NiPd (11-20) surface (P3m1), slab thickness = 5.3 Å / r²SCAN / net magnetic moment μ 0.59 Bohr magnetons per atom
Co2Fe3 (001) surface (I4/mmm), slab thickness = 14.1 Å / HSE06 / net magnetic moment μ 2.67 Bohr magnetons per atom
FeGa2HfIr2Ni2 (P-4m2) / BEEF-vdW / net magnetic moment μ 0.30 Bohr magnetons per atom
CaCuO6RuSr (R3) / optB88-vdW / net magnetic moment μ 0.10 Bohr magnetons per atom